rhombohedral (As2)(S6)2(As4O6)2 (R-3m) by G₀W₀@r2SCAN -> theoretical minimum direct gap minus fundamental gap from G0W0, excluding exciton binding 0.00 eV
Lu2O3 (R-3c) by G₀W₀@r2SCAN -> theoretical minimum direct gap minus fundamental gap from G0W0, excluding exciton binding 0.00 eV
monoclinic SrSeO3 (strontium selenite) (P21/m) by G₀W₀@r2SCAN -> theoretical minimum direct gap minus fundamental gap from G0W0, excluding exciton binding 0.00 eV
triclinic Tl2ZrTa2WO11 (P-1) by G₀W₀@r2SCAN -> theoretical minimum direct gap minus fundamental gap from G0W0, excluding exciton binding 0.09 eV
orthorhombic Si3O6S (Cmm2) by G₀W₀@r2SCAN -> theoretical minimum direct gap minus fundamental gap from G0W0, excluding exciton binding 0.05 eV
monoclinic C8H10BN (P21) by G₀W₀@r2SCAN -> theoretical minimum direct gap minus fundamental gap from G0W0, excluding exciton binding 0.00 eV